First-principles data

## Sc₂₇GeN₂₅ [P4mm, tetragonal]
r²SCAN results
theoretical density: 4.28 g/cc
energy above the lowest-energy combination of other phases: 35 meV per atom
E_coh per atom: 6.45 eV/atom
N(EF): 0.13 per eV per atom

## Ag₃F₄ [R3̄m, rhombohedral]
r2SCAN+rVV10 results
theoretical density: 7.02 g/cc
energy above the lowest-energy combination of other phases: 44 meV per atom
E_coh per atom: 3.08 eV/atom
N(EF): 0.67 per eV per atom

## Cu₂W₄O₁₁Te₂ [Cmcm, orthorhombic]
r²SCAN results
theoretical density: 7.12 g/cc
energy above the lowest-energy combination of other phases: 31 meV per atom
E_coh per atom: 5.78 eV/atom
N(EF): 0.20 per eV per atom

## Al₃BC [P6₃cm, hexagonal]
r²SCAN results
theoretical density: 2.86 g/cc
energy above the lowest-energy combination of other phases: -77 meV per atom
E_coh per atom: 5.11 eV/atom

## LaNbO₄ (lanthanum niobate) [I4₁/amd, tetragonal]
r²SCAN results
theoretical density: 4.96 g/cc
energy above the lowest-energy combination of other phases: 77 meV per atom
E_coh per atom: 6.97 eV/atom
expt.: LaNbO4 (monoclinic, C2/c): density = 5.906 g/cm³ (powder, X-ray density, XRD unit cell)

## Li2Pt2In [R-3m]
r2SCAN+rVV10 results
theoretical density: 11.24 g/cc
energy above the lowest-energy combination of other phases: 73 meV per atom
E_coh per atom: 4.18 eV/atom
N(EF): 0.34 per eV per atom

## KBi₂OS₂Cl [P4/nmm, tetragonal]
r2SCAN+rVV10 results
theoretical density: 5.80 g/cc
energy above the lowest-energy combination of other phases: 49 meV per atom
E_coh per atom: 3.50 eV/atom

## Be3B7N7Te3 [P1]
r²SCAN results
theoretical density: 3.49 g/cc
energy above the lowest-energy combination of other phases: 39 meV per atom
E_coh per atom: 5.82 eV/atom

## SeO₂ (selenium dioxide) [P2₁/c, monoclinic]
vdW-DF-cx results
theoretical density: 3.86 g/cc
energy above the lowest-energy combination of other phases: 62 meV per atom
expt.: SeO2 (selenolite, tetragonal, P42/mbc): density = 4.161 g/cm³ (299 K, X-ray diffraction)

## Cu₂InO₄ [I4₁/a, tetragonal]
r2SCAN+U+rVV10 results
theoretical density: 7.10 g/cc
energy above the lowest-energy combination of other phases: 19 meV per atom

## ScInP₂ [P3m1, trigonal]
r2SCAN+rVV10 results
theoretical density: 4.11 g/cc
energy above the lowest-energy combination of other phases: 244 meV per atom
E_coh per atom: 4.28 eV/atom

## ZnUHf₂₂O₂₄N₁₆ [Pm, monoclinic]
r2SCANh results
theoretical density: 9.00 g/cc

## PdPtAg [P3̄m1, trigonal]
r²SCAN results
theoretical density: 14.45 g/cc
energy above the lowest-energy combination of other phases: 45 meV per atom
E_coh per atom: 4.23 eV/atom
N(EF): 0.95 per eV per atom

## Lu2Y5N6F2 [R-3m]
r2SCAN+rVV10 results
theoretical density: 7.27 g/cc
energy above the lowest-energy combination of other phases: 17 meV per atom
E_coh per atom: 6.55 eV/atom
N(EF): 0.13 per eV per atom

## Zr3Al [Pm-3m]
r²SCAN results
theoretical density: 5.95 g/cc
energy above the lowest-energy combination of other phases: -11 meV per atom
E_coh per atom: 5.48 eV/atom
N(EF): 0.68 per eV per atom
expt.: density = 5.971 g/cm³ (X-ray density)

## PrTh₅H₃Se₁₀ [P2₁/m, monoclinic]
r²SCAN results
theoretical density: 7.87 g/cc
energy above the lowest-energy combination of other phases: -17 meV per atom